UCo3 (R-3m): theory against experiment

Lattice constant c
- calculated, DFT-PBEsol: 23.71 Å
- calculated, DFT-r2SCAN: 23.85 Å
- expt.: 24.317 Å (PuNi3 type, X-ray diffraction)

Lattice constant a
- calculated, DFT-r2SCAN: 4.73 Å
- calculated, DFT-PBEsol: 4.712 Å
- expt.: 4.849 Å (PuNi3 type, X-ray diffraction)